Compound, Symmetry, Theory, Principal component of the electric field gradient at the arsenic site [×10²¹ V/m²], Arsenic electric field gradient (EFG) asymmetry parameter, As quadrupolar coupling constant C_Q (absolute value) [MHz], Maximum arsenic nuclear quadrupole resonance (NQR) frequency [MHz]
As4 Ba4 Sn1, No. 137, r2SCAN+rVV10, 21.9, 0.27, 165, 83.5